Computed values

| formula | symmetry | case | theory | remark | result |
|---|---|---|---|---|---|
| Mg3Mo4O16Zn | C2, #5 | - | PBEsol | - | ZnMoO4–MgMoO4 mixing energy (P2/c endmembers as reference) -0.374 meV/atom |
| Mg3O4Zn | P-43m, #215 | - | BLYP | - | calculated widest DOS gap near the Fermi level E_F 3.013 eV; calculated gap between the highest occupied and lowest unoccupied levels 3.013 eV |
| O2Ru | Pa-3, #205 | Ru-site Nb, substitution level 1/8 | PBEsol | - | density of states within about 0.4 eV of the Fermi energy 0.578 states/eV per atom |
| Ir2Te6V | C2/m, #12 | - | SevenNet-0 (machine-learned potential) | - | ΔE_f -0.29 eV atom⁻¹ |
| BaGa2O7Sb2 | R32, #155 | - | HSE06 | - | calculated density 4.798 g cm⁻³; average nearest-neighbor distance ⟨d_NN⟩ 1.931 Å; a 5.527 Å; lattice constant c 24.82 Å; Ga–neighbour distance averaged over the 4 closest atoms 1.836 Å |
| Hg3Te4Zn | Pc, #7 | - | HSEsol | - | calculated bandgap 0.26 eV |
| As2BaIr | Cmcm, #63 | (100) facet, 11.5 Å slab | vdW-DF2 | - | workfunction 3.05 eV |
| CsVSe2 | C2/c | (100) surface, 10.5 Å film | PBEsol | - | density of states within about 0.2 eV of the Fermi energy 0.507 states/eV per atom; spin polarisation near the Fermi level -39.11 %; maximum local spin moment 0.634 μ_B |
| CaIn2Ir | Cmcm, #63 | (010) facet, 10.4 Å slab | vdW-DF-C09 | doubtful: it includes the strain energy of another functional's geometry | surface energy γ 1.04 J m⁻² |
| Sr2CaPt6PdB2 | P-1 | - | r²SCAN+SOC | - | density of states within about 0.4 eV of the Fermi energy 0.239 states/eV per atom |
| Co7Ge6Hf4 | Im-3m, #229 | Co-site Ni (6-fold site), x_Ni = 7.14% | MS-PBEl | - | density of states within about 0.4 eV of the Fermi energy 0.535 states/eV per atom |
| Al2CuSc3 | P4/mmm, #123 | (101) facet, 12.3 Å slab | vdW-DF3-opt2 | - | density of states within about 0.2 eV of the Fermi energy 0.695 states/eV per atom |